| Compound | Symmetry | System | Functional | Remark | Result |
|---|---|---|---|---|---|
| AlYC | No. 63 | - | AM05 | - | formation energy -0.41 eV/atom |
| Cu6PtIr | No. 123 | - | DFT-PBEsol | - | min. optical phonon freq. at Γ (imag. as negative) 91.41 cm⁻¹; phonon-limited basal-plane resistivity at 300 K 8.389 uOhm cm; phonon-limited resistivity along the c axis at 300 K 7.763 uOhm cm; λ 0.222; 300 K electron mean free path 11.81 nm |
| Sn6Cu3Ni2Co | No. 148 | - | rVV10 | doubtful: it includes the strain energy of another functional's geometry | mixing energy relative to NiCuSn2 and CoCuSn2 in the P-3m1 structure 1.564 meV/atom |
| Ca5Se4Te | I4/m | -2% biaxial strain in the (001) plane | DFT-PBEsol | - | calculated minimum direct band gap 2.206 eV |